DFT results

At the r²SCAN+U level, NiGeO2 [P2_1] shows a K_0 of 61 GPa.
Experiment gives Zr0.5Nb0.5C (alloy, Fm-3m) a Young's modulus of 451 GPa (before irradiation). According to r²SCAN, ZrNbC2 [R-3m] has a shear modulus μ of 198 GPa and a Young's modulus E of 477 GPa.
At the r²SCAN level, V3Mo2B6 [Cmmm] shows a shear modulus μ of 223 GPa and a Young's modulus E of 538 GPa.
According to r²SCAN, the Fe2Pt(116) surface [I4_1/amd] has a specific surface energy of 1.96 J m-2.
At the r²SCAN level, Ta3Mo [Immm] shows a shear modulus μ of 72 GPa and a Young's modulus E of 194 GPa.
At the r²SCANh level, Mg7Hg8NiO16 [C2/m] shows a D_calc of 8.22 g/cm3 and an energy above the lowest-energy combination of other phases of 12 meV atom⁻¹.
At the r²SCAN+rVV10 level, La5BiTe4 [I4/mmm] shows a net magnetic moment μ of 0.00 μ_B/atom.
According to r²SCAN, ScRhO3 [P2_1/c] has a cell volume per atom of 10.4 A^3/atom.
According to r²SCAN, Ti13In3 [P-6m2] has a formation energy per atom of -0.12 eV per atom.
According to r²SCAN+rVV10, the (112) surface of HfMnAs [Pnma] has a specific surface energy of 1.79 J m-2.
According to r²SCAN+rVV10, BiSnO2Cl [Cmcm] has a net magnetic moment μ of 0.00 μ_B/atom.
According to r²SCAN, the (0001) surface of Bi2Sn3Te6 [R-3m] has a r²SCAN adsorption energy of O of 1.92 eV, a r²SCAN adsorption energy of S of 0.92 eV and a r²SCAN adsorption energy difference ΔE_O* − ΔE_S* of 1.01 eV.
According to r²SCAN+rVV10, the (112) surface of CaAgBi2 [P4/nmm] has a specific surface energy of 0.68 J m-2.
According to r²SCAN+rVV10, ordered AgCd0.5Zn0.5 [P4/mmm] has a cell volume per atom of 16.8 A^3/atom.
At the r²SCAN level, BaRu2Ge2 [I4/mmm] shows an average formation energy E_f for a vacancy set of 2.47 eV.
According to r²SCAN, the LaCu5Sn(10-13) surface [P6_3/mmc] has a specific surface energy of 1.32 J m-2.
At the r²SCAN level, the (22-1) surface of La2SnTe [C2/c] shows a WF of 3.44 eV.
Measurements on Ag2S (P21/c) find a cohesive energy of 3.03 eV per atom (heats of formation). Measurements on Ag2S (acanthite, P21/c) find a density of 7.2 g/cm³ (printed as specific gravity). According to r²SCAN, silver sulfide (Ag2S) [P2_12_12_1] has a D_calc of 7.50 g/cm3, an energy above the lowest-energy combination of other phases of 21 meV atom⁻¹, a cohesive energy of 3.00 eV per atom and an electronic DOS g(E_F) of 0.02 per eV per atom.
According to r²SCAN, CrFe15P64 [C2] (remark: the magnetic order is undecided) has a net magnetic moment μ of 0.03 μ_B/atom.
At the r²SCAN+U level, CaVSiO5 [P2_1/c] shows a formation energy per atom of -3.06 eV per atom.
Experiment gives BaCu2SnSe4 (Ama2) a band gap of 1.72 eV (orthorhombic). At the an optimally tuned hybrid with spin-orbit coupling level, BaCu2SnSe4 [Ama2] shows a theoretical E_gap of 1.85 eV.
According to r²SCAN, the LaNiSb(10-13) surface [P6_3/mmc] (spin polarization neglected) has a specific surface energy of 0.99 J m-2.
At the r²SCAN level, KTiTaO5 [Pnma] shows a D_calc of 5.13 g/cm3, an energy above the lowest-energy combination of other phases of 20 meV atom⁻¹ and a cohesive energy of 6.52 eV per atom.
At the r²SCAN level, Ti2Si3 [Fmmm] shows a formation energy per atom of -0.55 eV per atom.